Computed values

Calculations on the reaction Ru(CH2CHCHCH2)(PhEt)* → Ru(CH2CHCHCH2)* + PhEt* on Ru(0001) precovered with 1.3 PhEt per nm² (1.59 nm² cell, PhEt: ethylbenzene) with RPBE//rev-vdW-DF2 (remark: an earlier saddle may be higher; the reactant is unbound in this method, so this means little) yield a transition-state energy relative to the adsorbed reactant of 0.06 eV.